Calculated properties

DFT (PBEsol) run on DyCuAl (space group P-62m), (10-10) surface, 6.0 Å film (remark: doubtful) finished: density of states within about 0.2 eV of the Fermi energy = 2.875 states/eV per atom, spin polarization around the Fermi energy = -28.00 %, largest local magnetic moment (spin contribution) = 4.701 μ_B
r2SCAN meta-GGA run on LaPtAuSi2(100) (space group No. 129), d_slab = 8.6 Å finished: density of states within about 0.2 eV of the Fermi energy = 0.539 states/eV per atom
TASK run on CaScCu2Ga2(11-20) (space group No. 164), d_slab = 8.6 Å finished: density of states within about 0.2 eV of the Fermi energy = 0.559 states/eV per atom
vdW-DF2 run on Cu2AlTeSe2 (space group Cmc21), (100) surface, 11.8 Å film finished: density of states within about 0.2 eV of the Fermi energy = 0.674 states/eV per atom
HSE06 hybrid DFT run on Hf3NbN4(11-20) (space group No. 166), d_slab = 4.7 Å finished: density of states within about 0.2 eV of the Fermi energy = 0.608 states/eV per atom
DFT (PBEsol) run on Zr5RuCo4 (space group P4/mmm), (110) surface, 9.0 Å film finished: density of states within about 0.2 eV of the Fermi energy = 0.749 states/eV per atom, largest local magnetic moment (spin contribution) = 0.000 μ_B
HSE06 hybrid DFT run on Y2Ni3(110) (space group No. 64), d_slab = 4.4 Å finished: density of states within about 0.2 eV of the Fermi energy = 0.398 states/eV per atom
HSE06 hybrid DFT run on MoCoNi2(100) (space group No. 139), d_slab = 3.5 Å finished: density of states within about 0.2 eV of the Fermi energy = 0.723 states/eV per atom
r2SCAN meta-GGA run on V2TiMoO8(010) (space group No. 71), d_slab = 9.8 Å finished: density of states within about 0.2 eV of the Fermi energy = 0.190 states/eV per atom, spin polarization around the Fermi energy = 99.54 %, largest local magnetic moment (spin contribution) = 1.591 μ_B
AM05 run on CaMgIn(001) (space group No. 62), d_slab = 4.4 Å finished: density of states within about 0.2 eV of the Fermi energy = 1.149 states/eV per atom
DFT (PBEsol) run on Y6MoSb2 (space group P-62m), (10-10) surface, 21.0 Å film finished: density of states within about 0.2 eV of the Fermi energy = 0.865 states/eV per atom
rev-vdW-DF2 run on HfPt3Pd4 (space group No. 71) finished: density of states within about 0.2 eV of the Fermi energy = 0.892 states/eV per atom
HSE06 hybrid DFT run on FeIr2(100) (space group No. 12), d_slab = 14.0 Å (remark: not the ground state) finished: density of states within about 0.2 eV of the Fermi energy = 0.562 states/eV per atom, spin polarization around the Fermi energy = -8.73 %, largest local magnetic moment (spin contribution) = 3.527 μ_B
r2SCAN meta-GGA run on Pt2Ni5(100) (space group No. 12), d_slab = 7.9 Å finished: density of states within about 0.2 eV of the Fermi energy = 0.971 states/eV per atom, spin polarization around the Fermi energy = -73.31 %, largest local magnetic moment (spin contribution) = 1.028 μ_B
DFT (PBEsol) run on η-AuSn4 (space group No. 68) finished: density of states within about 0.2 eV of the Fermi energy = 0.423 states/eV per atom
DFT-LDA run on La4YGa5 (space group P4/mmm), (101) surface, 7.2 Å film finished: density of states within about 0.2 eV of the Fermi energy = 0.881 states/eV per atom
r2SCAN meta-GGA run on MnAl(101) (space group No. 123), d_slab = 6.4 Å finished: density of states within about 0.2 eV of the Fermi energy = 0.573 states/eV per atom, spin polarization around the Fermi energy = -26.87 %, largest local magnetic moment (spin contribution) = 3.374 μ_B
HSE06 hybrid DFT run on Nb2CoAl3, (10-10) film, thickness t ≈ 13 Å (ordered-cell indices), Ru substitution at the outermost Al sites finished: density of states within about 0.2 eV of the Fermi energy = 0.635 states/eV per atom
rMS-RPBEl run on ordered SrMg0.5Zn0.5 (space group No. 123) finished: density of states within about 0.2 eV of the Fermi energy = 0.782 states/eV per atom, average electron speed at the Fermi level = 4.342 10⁵ m/s
r2SCAN meta-GGA run on BaIr2As2(100) (space group No. 139), d_slab = 8.1 Å finished: density of states within about 0.2 eV of the Fermi energy = 0.308 states/eV per atom
DFT (PBEsol) run on Y2Pd4Sn(10-11) (space group No. 166), d_slab = 11.6 Å finished: density of states within about 0.2 eV of the Fermi energy = 0.536 states/eV per atom
DFT (PBEsol) run on Sc3MnC3(001) (space group No. 63), d_slab = 7.0 Å finished: density of states within about 0.2 eV of the Fermi energy = 0.583 states/eV per atom
HSE06 hybrid DFT run on In2Se(10-11) (space group No. 164), d_slab = 8.9 Å finished: density of states within about 0.2 eV of the Fermi energy = 0.273 states/eV per atom
DFT-LDA run on CoNi3Cu2(110) (space group No. 99), d_slab = 7.0 Å finished: density of states within about 0.2 eV of the Fermi energy = 1.422 states/eV per atom, largest local magnetic moment (spin contribution) = 1.839 μ_B
r2SCAN+rVV10 run on Zr3MnAl3Si2 (space group P-62m), (10-10) surface, 22.7 Å film finished: density of states within about 0.2 eV of the Fermi energy = 0.430 states/eV per atom
DFT (PBEsol) run on TaNiCu(11-20) (space group No. 187), d_slab = 10.3 Å finished: density of states within about 0.2 eV of the Fermi energy = 0.915 states/eV per atom
r2SCAN+D3(BJ) run on RuRh2Ga3(110) (space group No. 123), d_slab = 8.5 Å finished: density of states within about 0.2 eV of the Fermi energy = 0.504 states/eV per atom
r2SCAN+rVV10 run on CoNiInSb (space group P21), (100) surface, 14.6 Å film finished: density of states within about 0.2 eV of the Fermi energy = 0.613 states/eV per atom
r2SCAN+SOC run on RuPt(10-11) (space group No. 166), d_slab = 7.0 Å finished: density of states within about 0.2 eV of the Fermi energy = 1.129 states/eV per atom
DFT (PBEsol) run on NiCuZnAl (space group F-43m), (110) surface, 6.1 Å film finished: density of states within about 0.2 eV of the Fermi energy = 0.416 states/eV per atom
DFT (PBEsol) run on Mg2Ga2Al3 (space group C2/m) finished: density of states within about 0.2 eV of the Fermi energy = 0.296 states/eV per atom
HSE06+D3(BJ) run on Ta2CrS6 (space group C2/m) finished: density of states within about 0.2 eV of the Fermi energy = 0.213 states/eV per atom, spin polarization around the Fermi energy = -45.25 %, largest local magnetic moment (spin contribution) = 2.814 μ_B